First-principles data

r2SCAN predicts that CaMg7Ni2O10 in C2/m, #12 has a density of 4.19 g/cm3, a signed distance to the hull of all other phases (positive above) of 46 meV per atom and a cohesive energy of 5.19 eV atom⁻¹.
HSEsol predicts that Cs16Ag7Bi8RhBr48 in I4/m, #87 has a volume per atom of 34.8 A^3/atom.
r2SCAN predicts that NaSc2SnO2 in P-3m1, #164 has a formation enthalpy of -2.14 eV atom⁻¹.
r2SCAN gives MnAlB in Cmcm, #63 a shear modulus G of 106 GPa and a modulus of elasticity in tension of 249 GPa.
HSE06 predicts that HgZn2O3 in Fdd2 has a theoretical E_g of 0.89 eV.
HSE06 with spin-orbit coupling where it matters, averaged at 300 K, over all directions predicts that MgBe4Se2S3 in P3m1, #156 has an average hole effective mass (HSE06) of 0.70 m0.
r2SCAN+rVV10, without spin-orbit coupling, averaged at 300 K, over all directions gives Cs3Tb2Te2BrCl4 in Pmmn an avg. m_h* of 0.89 m0.
r2SCAN gives Nd2BI3Br6 in P63/mcm, #193 a density of 3.84 g/cm3 and a signed distance to the hull of all other phases (positive above) of 28 meV per atom.
r2SCAN predicts that W3FeRu2C in Fd-3m has a density of 14.91 g/cm3, a cohesive energy of 6.91 eV atom⁻¹ and a DOS at E_F of 0.681 per eV per atom.
BEEF-vdW, on RPBE's structures predicts that the (11-23) surface of Ni4AlSi3 in R3, #146 (slab: large) has an E_ads(Cl) from BEEF-vdW of -1.33 eV, an adsorption energy ΔE_ads of OH calculated with the BEEF-vdW functional of -0.98 eV and a ΔE_Cl* − ΔE_OH* (BEEF-vdW) of -0.35 eV.
HSE06 with spin-orbit coupling gives SrCd2As2 in P63/mmc, #194 a theoretical E_g of 0.43 eV.
r2SCAN predicts that a neutral O-site vacancy (V_O) in geikielite (MgTiO3) has a vacancy-induced Δμ_tot of 0.00 μB.
r2SCAN+rVV10 gives MoRe2As7 in Fmm2, #42 a formation enthalpy of -0.22 eV atom⁻¹.
PBEsol predicts that LiCaCu2Al2 in Cmmm has a density of 3.69 g/cm3, a signed distance to the hull of all other phases (positive above) of 19 meV per atom and a DOS at E_F of 0.37 per eV per atom.
In experiments on CdAs2 (I4122), the density is 5.8 g/cm³ (tetragonal). r2SCAN predicts that CdAs2 in I4122, #98 has a density of 5.71 g/cm3, a signed distance to the hull of all other phases (positive above) of -31 meV per atom and a cohesive energy of 2.42 eV atom⁻¹.
HSE06 gives CsCrGeSeS3 in R-3 a theoretical E_g of 2.39 eV.